Computed values

ferberite (ferrous tungstate) by r2SCAN+U -> antiferromagnetic transition temperature 27 K, mean-field ordering temperature 39 K, Curie–Weiss θ -3.1 K, energy width of the spin-wave spectrum 8.4 meV, maximum magnon velocity v_max 2.1 km/s, min. magnon speed 0.69 km/s; vs lab value: Néel temperature = 76 K (wolframite)
CsCuAm2S4 in Cmcm by r2SCAN+rVV10 -> electric field gradient Vzz at Cs 5.32 ×10²¹ V/m², asymmetry parameter of the electric field gradient at Cs 0.78, magnitude of the Cs quadrupole coupling constant 0.442 MHz, highest ν_NQR(Cs) 0.088 MHz, electric field gradient Vzz at Cu -2.22 ×10²¹ V/m², asymmetry parameter of the electric field gradient at Cu 0.58
ZnMnCr2F8 in C2/m by HSE06 -> highest Mn on-site moment magnitude within atom-centered spheres 4.22 μ_B, highest Cr on-site moment magnitude within atom-centered spheres 3.13 μ_B
NiCoCr2 in Pmmm by r²SCAN -> mean imaginary part of the interband dielectric function from 800 to 2500 nm 46
Mg2ScLa3 in P4/mmm by r²SCAN -> Drude plasma energy ħΩ_p 2.90 eV, rms band velocity at the Fermi level 2.85 ×10⁵ m/s, product of resistivity and mean free path 18.6 ×10⁻¹⁶ Ω m², lowest Drude plasma frequency 2.39 eV, maximum plasma frequency 3.13 eV, best-axis ρλ 15.8 ×10⁻¹⁶ Ω m²
IrCo2Nb in Cmcm by r²SCAN -> magnitude of the Co spin magnetic moment with spin-orbit coupling 1.38 μ_B
Sn4Au2Na3 in C2/m by r²SCAN -> reflectance at 450 nm 60 %, reflectance at 550 nm 56 %, reflectance at 633 nm 51 %, reflectance at 650 nm 50 %
MnBO3 in C2/c by r2SCAN+U -> stiffness coefficient c46 20.2 GPa
NbCu2SmSr2O8 in I4/mcm by r²SCAN -> electron effective mass in the ab plane 0.75 m_0, electron m* (∥ c) 7.2 m_0
VNbS2 in Pnma by r²SCAN -> stiffness coefficient c11 176 GPa, stiffness coefficient c12 46.6 GPa, stiffness coefficient c13 43.9 GPa, stiffness coefficient c22 211 GPa, stiffness coefficient c23 34.5 GPa, stiffness coefficient c33 174 GPa
NbWNi14 in P4/mmm by r²SCAN -> energy above the convex hull 37 meV/atom, cohesive energy (E_coh) 5.02 eV per atom, density 10.21 g/cm³, ΔEf with SOC -0.052 eV per atom, total DOS at the Fermi energy calculated with SOC 0.94 per eV per atom
TiBiSe2 in C2/c by r²SCAN -> computed Eg^SOC 0.00 eV